At the GGA-PBEsol level, a Cl_P center in zinc-blende indium phosphide (neutral charge state, relaxed off-site Cl, interstitial-vacancy-like configuration) (remark: rough, as an atom is too loosely held to be harmonic) shows a longitudinal force constant between Cl and each of the 2 nearest In atoms neighboring it or its starting site of 2.6 eV/Å² and a Cl–In bond-stretching force constant (3rd to 4th closest In atoms among the neighbours of Cl and of its original site) of 0.7 eV/Å².